First-principles data

PET-OMat-S (machine-learned potential) run on ordered HfTe0.75Se0.25 [C2] finished: lowest Γ-point phonon frequency excluding acoustic modes (imaginary reported as negative) = 64.31 1/cm
r²SCAN run on CsH2As [C2] finished: lowest Γ-point phonon frequency excluding acoustic modes (imaginary reported as negative) = 45.84 1/cm, average high-frequency dielectric constant = 3.717, direction-averaged n(0) = 1.928